Calculated properties

Boltzmann equation in PET-MAD, on a structure that the potential relaxed and DFT didn't run on tetragonal HgGa2SiSb4 [I-42m], temperature: 300 finished: coherence fraction κC/κL at 300 K (MLIP, BTE) = 1.68 %, MLIP-BTE ratio of four-phonon to total scattering for heat-conducting modes at T = 300 K = 16.4 %, Λ50 at 300 K (phonon BTE, MLIP) = 161.6 nm, BTE-calculated a-axis lattice thermal conductivity κL at T = 300 K using a machine learning potential (MLP) = 6.54 W/mK, b-axis lattice thermal conductivity at 300 K (machine-learned interatomic potential, phonon BTE) = 6.54 W/mK, lattice thermal conductivity along [001] at 300 K obtained by solving the BTE with MLIP force constants = 5.30 W/mK
Boltzmann equation in PET-MAD, on a structure that the potential relaxed and DFT didn't run on tetragonal CsCaP [P4/nmm], temperature: 300 finished: coherence fraction κC/κL at 300 K (MLIP, BTE) = 3.54 %, MLIP-BTE ratio of four-phonon to total scattering for heat-conducting modes at T = 300 K = 14.3 %, Λ50 at 300 K (phonon BTE, MLIP) = 7.9 nm, BTE-calculated a-axis lattice thermal conductivity κL at T = 300 K using a machine learning potential (MLP) = 3.14 W/mK, b-axis lattice thermal conductivity at 300 K (machine-learned interatomic potential, phonon BTE) = 3.14 W/mK, lattice thermal conductivity along [001] at 300 K obtained by solving the BTE with MLIP force constants = 1.03 W/mK
Boltzmann equation in PET-MAD, on a structure that the potential relaxed and DFT didn't run on tetragonal CaRe2O8 (calcium perrhenate) [I-4], temperature: 300 finished: coherence fraction κC/κL at 300 K (MLIP, BTE) = 19.23 %, MLIP-BTE ratio of four-phonon to total scattering for heat-conducting modes at T = 300 K = 12.3 %, Λ50 at 300 K (phonon BTE, MLIP) = 10.8 nm, BTE-calculated a-axis lattice thermal conductivity κL at T = 300 K using a machine learning potential (MLP) = 1.15 W/mK, b-axis lattice thermal conductivity at 300 K (machine-learned interatomic potential, phonon BTE) = 1.15 W/mK, lattice thermal conductivity along [001] at 300 K obtained by solving the BTE with MLIP force constants = 1.23 W/mK
Boltzmann equation in PET-MAD, on a structure that the potential relaxed and DFT didn't run on MgCl2 [Fd-3m], temperature: 300, grain: 20 finished: coherence fraction κC/κL at 300 K (MLIP, BTE) = 6.53 %, MLIP-BTE ratio of four-phonon to total scattering for heat-conducting modes at T = 300 K = 4.8 %, Λ50 at 300 K (phonon BTE, MLIP) = 36.5 nm, BTE-calculated a-axis lattice thermal conductivity κL at T = 300 K using a machine learning potential (MLP) = 4.00 W/mK, b-axis lattice thermal conductivity at 300 K (machine-learned interatomic potential, phonon BTE) = 4.00 W/mK, lattice thermal conductivity along [001] at 300 K obtained by solving the BTE with MLIP force constants = 4.00 W/mK
Boltzmann equation in PET-MAD, on a structure that the potential relaxed and DFT didn't run on trigonal CsAu3S2 [P-3m1], temperature: 300 finished: coherence fraction κC/κL at 300 K (MLIP, BTE) = 25.31 %, MLIP-BTE ratio of four-phonon to total scattering for heat-conducting modes at T = 300 K = 30.2 %, Λ50 at 300 K (phonon BTE, MLIP) = 3.0 nm, BTE-calculated a-axis lattice thermal conductivity κL at T = 300 K using a machine learning potential (MLP) = 0.48 W/mK, b-axis lattice thermal conductivity at 300 K (machine-learned interatomic potential, phonon BTE) = 0.48 W/mK, lattice thermal conductivity along [001] at 300 K obtained by solving the BTE with MLIP force constants = 0.22 W/mK
Boltzmann equation in PET-MAD, on a structure that the potential relaxed and DFT didn't run on trigonal ordered MgSe0.5S0.5 [P3m1], temperature: 300 finished: coherence fraction κC/κL at 300 K (MLIP, BTE) = 0.29 %, MLIP-BTE ratio of four-phonon to total scattering for heat-conducting modes at T = 300 K = 11.5 %, Λ50 at 300 K (phonon BTE, MLIP) = 70.4 nm, BTE-calculated a-axis lattice thermal conductivity κL at T = 300 K using a machine learning potential (MLP) = 21.18 W/mK, b-axis lattice thermal conductivity at 300 K (machine-learned interatomic potential, phonon BTE) = 21.18 W/mK, lattice thermal conductivity along [001] at 300 K obtained by solving the BTE with MLIP force constants = 15.33 W/mK
Boltzmann equation in PET-MAD, on a structure that the potential relaxed and DFT didn't run on tetragonal SnSeS [P4_122], temperature: 300 finished: coherence fraction κC/κL at 300 K (MLIP, BTE) = 6.00 %, MLIP-BTE ratio of four-phonon to total scattering for heat-conducting modes at T = 300 K = 4.0 %, Λ50 at 300 K (phonon BTE, MLIP) = 70.7 nm, BTE-calculated a-axis lattice thermal conductivity κL at T = 300 K using a machine learning potential (MLP) = 3.24 W/mK, b-axis lattice thermal conductivity at 300 K (machine-learned interatomic potential, phonon BTE) = 3.24 W/mK, lattice thermal conductivity along [001] at 300 K obtained by solving the BTE with MLIP force constants = 3.66 W/mK
Boltzmann equation in PET-OMat, on a structure that the potential relaxed and DFT didn't run on Mg3NiO4 [P4/mmm], temperature: 300, grain: 20 finished: coherence fraction κC/κL at 300 K (MLIP, BTE) = 2.04 %, MLIP-BTE ratio of four-phonon to total scattering for heat-conducting modes at T = 300 K = 6.7 %, Λ50 at 300 K (phonon BTE, MLIP) = 77.4 nm, BTE-calculated a-axis lattice thermal conductivity κL at T = 300 K using a machine learning potential (MLP) = 26.00 W/mK, b-axis lattice thermal conductivity at 300 K (machine-learned interatomic potential, phonon BTE) = 26.00 W/mK, lattice thermal conductivity along [001] at 300 K obtained by solving the BTE with MLIP force constants = 22.96 W/mK
Boltzmann equation in PET-MAD, on a structure that the potential relaxed and DFT didn't run on rhombohedral YSi8O [R-3m], temperature: 300 finished: coherence fraction κC/κL at 300 K (MLIP, BTE) = 2.60 %, MLIP-BTE ratio of four-phonon to total scattering for heat-conducting modes at T = 300 K = 6.5 %, Λ50 at 300 K (phonon BTE, MLIP) = 61.8 nm, BTE-calculated a-axis lattice thermal conductivity κL at T = 300 K using a machine learning potential (MLP) = 38.11 W/mK, b-axis lattice thermal conductivity at 300 K (machine-learned interatomic potential, phonon BTE) = 38.11 W/mK, lattice thermal conductivity along [001] at 300 K obtained by solving the BTE with MLIP force constants = 12.73 W/mK
Boltzmann equation in PET-MAD, on a structure that the potential relaxed and DFT didn't run on monoclinic Cs2TlGaTe4 [C2], temperature: 300 finished: coherence fraction κC/κL at 300 K (MLIP, BTE) = 25.27 %, MLIP-BTE ratio of four-phonon to total scattering for heat-conducting modes at T = 300 K = 20.1 %, Λ50 at 300 K (phonon BTE, MLIP) = 3.9 nm, BTE-calculated a-axis lattice thermal conductivity κL at T = 300 K using a machine learning potential (MLP) = 0.25 W/mK, b-axis lattice thermal conductivity at 300 K (machine-learned interatomic potential, phonon BTE) = 0.22 W/mK, lattice thermal conductivity along [001] at 300 K obtained by solving the BTE with MLIP force constants = 0.42 W/mK
Boltzmann equation in PET-MAD, on a structure that the potential relaxed and DFT didn't run on tetragonal Zn2AsI [I-42d], temperature: 300 finished: coherence fraction κC/κL at 300 K (MLIP, BTE) = 22.46 %, MLIP-BTE ratio of four-phonon to total scattering for heat-conducting modes at T = 300 K = 21.9 %, Λ50 at 300 K (phonon BTE, MLIP) = 9.9 nm, BTE-calculated a-axis lattice thermal conductivity κL at T = 300 K using a machine learning potential (MLP) = 0.79 W/mK, b-axis lattice thermal conductivity at 300 K (machine-learned interatomic potential, phonon BTE) = 0.79 W/mK, lattice thermal conductivity along [001] at 300 K obtained by solving the BTE with MLIP force constants = 0.88 W/mK
Boltzmann equation in PET-MAD, on a structure that the potential relaxed and DFT didn't run on orthorhombic CsAgSiP2 [Cmme], temperature: 300 finished: coherence fraction κC/κL at 300 K (MLIP, BTE) = 4.00 %, MLIP-BTE ratio of four-phonon to total scattering for heat-conducting modes at T = 300 K = 19.0 %, Λ50 at 300 K (phonon BTE, MLIP) = 9.1 nm, BTE-calculated a-axis lattice thermal conductivity κL at T = 300 K using a machine learning potential (MLP) = 4.12 W/mK, b-axis lattice thermal conductivity at 300 K (machine-learned interatomic potential, phonon BTE) = 0.70 W/mK, lattice thermal conductivity along [001] at 300 K obtained by solving the BTE with MLIP force constants = 1.60 W/mK
Boltzmann equation in PET-OMat, on a structure that the potential relaxed and DFT didn't run on orthorhombic NiPd4O5 [Ama2], temperature: 300 finished: coherence fraction κC/κL at 300 K (MLIP, BTE) = 1.29 %, MLIP-BTE ratio of four-phonon to total scattering for heat-conducting modes at T = 300 K = 10.9 %, Λ50 at 300 K (phonon BTE, MLIP) = 138.4 nm, BTE-calculated a-axis lattice thermal conductivity κL at T = 300 K using a machine learning potential (MLP) = 47.64 W/mK, b-axis lattice thermal conductivity at 300 K (machine-learned interatomic potential, phonon BTE) = 35.83 W/mK, lattice thermal conductivity along [001] at 300 K obtained by solving the BTE with MLIP force constants = 44.57 W/mK
Boltzmann equation in PET-OMat, on a structure that the potential relaxed and DFT didn't run on monoclinic BiMnO3 (bismuth manganite) [C2/c], temperature: 300 finished: coherence fraction κC/κL at 300 K (MLIP, BTE) = 33.99 %, MLIP-BTE ratio of four-phonon to total scattering for heat-conducting modes at T = 300 K = 16.8 %, Λ50 at 300 K (phonon BTE, MLIP) = 10.8 nm, BTE-calculated a-axis lattice thermal conductivity κL at T = 300 K using a machine learning potential (MLP) = 1.93 W/mK, b-axis lattice thermal conductivity at 300 K (machine-learned interatomic potential, phonon BTE) = 1.46 W/mK, lattice thermal conductivity along [001] at 300 K obtained by solving the BTE with MLIP force constants = 1.39 W/mK
Boltzmann equation in PET-OMat, on a structure that the potential relaxed and DFT didn't run on TlPb2Ni2V3O12 [I41/acd], temperature: 300 finished: coherence fraction κC/κL at 300 K (MLIP, BTE) = 56.56 %, MLIP-BTE ratio of four-phonon to total scattering for heat-conducting modes at T = 300 K = 17.1 %, Λ50 at 300 K (phonon BTE, MLIP) = 3.4 nm, BTE-calculated a-axis lattice thermal conductivity κL at T = 300 K using a machine learning potential (MLP) = 0.93 W/mK, b-axis lattice thermal conductivity at 300 K (machine-learned interatomic potential, phonon BTE) = 0.93 W/mK, lattice thermal conductivity along [001] at 300 K obtained by solving the BTE with MLIP force constants = 0.71 W/mK
Boltzmann equation in PET-MAD, on a structure that the potential relaxed and DFT didn't run on trigonal LaZnAlC2 [P3m1], temperature: 300 finished: coherence fraction κC/κL at 300 K (MLIP, BTE) = 1.25 %, MLIP-BTE ratio of four-phonon to total scattering for heat-conducting modes at T = 300 K = 4.3 %, Λ50 at 300 K (phonon BTE, MLIP) = 56.9 nm, BTE-calculated a-axis lattice thermal conductivity κL at T = 300 K using a machine learning potential (MLP) = 10.55 W/mK, b-axis lattice thermal conductivity at 300 K (machine-learned interatomic potential, phonon BTE) = 10.55 W/mK, lattice thermal conductivity along [001] at 300 K obtained by solving the BTE with MLIP force constants = 8.23 W/mK